We ran HISS on a (110) slab of Mn2FeSn in F-43m (t_film = 4.2 Å) (remark: doubtful) and found that its electron work function is 4.17 eV.
We ran mTASK on SrAuP in P63/mmc and found that its calculated bandgap energy is 0.00 eV.
When Ba2MgRuO6 in Fm-3m is calculated with r2SCAN+rVV10 (remark: not the ground state), the density of states within about 0.4 eV of the Fermi energy is 0.328 states/eV per atom, the spin polarization P close to the Fermi level is 95.95 % and the highest spin moment of any atom is 1.178 Bohr magnetons.
We ran DFT (r2SCAN) on neutral Ca on the Pt site (Ca_{Pt}) in CaPt3B in P-6m2 (30-atom supercell) and found that its density of states within about 0.4 eV of the Fermi energy is 0.300 states/eV per atom.
When a neutral O vacancy defect (Va_{O}) (site 5 of 5) in NiSe2V2O10 in P-1 (30-atom supercell) is calculated with hybrid DFT (HSE06) (remark: doubtful), the calculated widest gap in the density of states around E_F is 2.476 eV.
We ran DFT (r2SCAN) on a film, in (001) orientation, of SrNi4P2 (thickness t ≈ 9 Å (ordered-cell indices), Ba substitution at the outermost Sr sites) and found that its electron work function is 2.93 eV.
When MnCo2 in Cmcm is calculated with DFT (PBEsol), the elastic Debye temperature θ_D is 639.0 K.
We ran PET-MAD-S 1.6 (machine-learned potential) on Pd7Ag6 in R-3m and found that its volume is 16.9 A^3/atom.